| Crystal | Symmetry | Case | Functional | Remark | Result |
|---|---|---|---|---|---|
| EuBi$_{2}$S$_{4}$ | Pnma, no. 62 | - | r2SCAN | - | square root of the per-axis mean-square displacement (MSD) of Eu at 298 K 0.117 Å; square root of the per-axis mean-square displacement (MSD) of Bi at 298 K 0.120 Å; square root of the per-axis mean-square displacement (MSD) of S at 298 K 0.110 Å |
| CuGaCOCl$_{4}$ | P-1, no. 2 | hole carriers | r2SCAN + spin-orbit coupling | The holes are so heavy that they may hop rather than move in bands, which the calculation assumes | maximum power factor divided by relaxation time at 300 K 3.3 ×10¹⁰ W/(m K² s); maximum power factor divided by relaxation time at 600 K 3.2 ×10¹⁰ W/(m K² s); maximum power factor divided by relaxation time at 900 K 3.0 ×10¹⁰ W/(m K² s) |
| NaMg(SO4)F | C2/c | - | r2SCAN | - | high-frequency edge of the phonon DOS 1214 1/cm; highest Γ-point LO phonon wavenumber 1214 1/cm; average phonon frequency ⟨ω⟩ 449 1/cm; Debye temperature from the first moment of the phonon density of states 861 K; widest gap in the phonon density of states 326 1/cm; E$_{ZPE}$ 83.4 meV atom⁻¹ |
| HgAs$_{2}$ | P-3m1, no. 164 | free carriers (electrons) | r2SCAN + spin-orbit coupling | The undoped crystal's own electrons and holes change the coefficient by 10 μV/K or more up to 10¹⁸ per cm³ at 300 K, up to 10¹⁹ at 600 K and up to 10²⁰ at 900 K, and the second set's often at heavier doping and lower temperature too. Those values hang on the gap, and on giving electrons and holes the same relaxation time. r2SCAN usually makes a gap too narrow. HSE06 gives these bands a gap of 0.26 eV | Seebeck coefficient at 300 K and a carrier concentration of 1e+18 cm⁻³ -299 μV/K; Seebeck coefficient at 300 K and a carrier concentration of 1e+19 cm⁻³ -245 μV/K; Seebeck coefficient at 300 K and a carrier concentration of 1e+20 cm⁻³ -102 μV/K; Seebeck coefficient at 300 K and a carrier concentration of 1e+21 cm⁻³ -34 μV/K |
| ordered CuIn$_{0.5}$Ga$_{0.5}$S$_{2}$ | I-4, no. 82 | - | HSE06 + spin-orbit coupling | - | a-axis electrical conductivity per relaxation time σ/τ of the undoped material at 900 K 0.00024 ×10¹⁸ per Ω m s; ratio of c-axis electrical conductivity to relaxation time at 900 K without doping 0.00023 ×10¹⁸ per Ω m s |
| AcTiAsO$_{2}$ | Cmcm, no. 63 | - | r2SCAN | - | average phonon frequency ⟨ω⟩ 245 1/cm; Debye temperature from the first moment of the phonon density of states 470 K; widest gap in the phonon density of states 50 1/cm; E$_{ZPE}$ 45.6 meV atom⁻¹; mass-specific isochoric heat capacity at 298 K 0.284 J g⁻¹ K⁻¹ |
| NaMg$_{3}$Al$_{6}$Si$_{6}$O$_{18}$(BO$_{3}$)$_{3}$(OH)$_{4}$ | R3m, no. 160 | - | r2SCAN | without LO-TO splitting | highest phonon wavenumber at q = 0 (without LO–TO splitting) 3952 1/cm |
| schafarzikite-type MnSb$_{2}$O$_{4}$ | - | - | r2SCAN+U | - | percentage change in lattice constant a for a volume change of 1% 0.38; percent change in lattice parameter c per 1% change in volume 0.24 |